DFT results

tetragonal Rb2GeCl2F4 (space group I4/mmm)
functional: hybrid DFT (HSE06)
calculated least direct gap: 6.27 eV
density: 3.29 g/cm³

Cs4MgBr6 (space group P4/mnc)
functional: DFT (r2SCAN)
calculated least direct gap: 4.71 eV

orthorhombic Li2CdGeO4 (space group Pmn2_1)
functional: hybrid DFT (HSE06)
calculated least direct gap: 4.34 eV

tetragonal LiAuF4 (space group P4_2/m)
functional: r2SCAN+rVV10
calculated least direct gap: 3.07 eV

Ta2Pt2GaAl (space group P-4m2)
functional: hybrid DFT (HSE06)
calculated least direct gap: 1.29 eV
density: 12.94 g/cm³
energy above competing phases: 25 meV/atom

monoclinic K4HfO4 (space group C2/c)
functional: hybrid DFT (HSE06)
calculated least direct gap: 4.65 eV
calculated band gap with spin-orbit coupling: 4.60 eV

tetragonal LiAlSi2O6 (space group P4_3)
functional: DFT (r2SCAN)
calculated least direct gap: 5.74 eV

orthorhombic Sb2SiO5 (space group Cmc2_1)
functional: hybrid DFT (HSE06)
calculated least direct gap: 4.37 eV

tetragonal HoOBr (space group P4/nmm)
functional: hybrid DFT (HSE06)
remark: 4f levels left out
calculated least direct gap: 5.65 eV

trigonal Sn3W8Se19 (space group P3)
functional: hybrid DFT (HSE06)
calculated least direct gap: 1.73 eV

orthorhombic CaSnI4 (space group Pmma)
functional: hybrid DFT (HSE06)
calculated least direct gap: 1.86 eV

tetragonal KTlPb2Te4 (space group I-42m)
functional: DFT (r2SCAN)
calculated least direct gap: 0.52 eV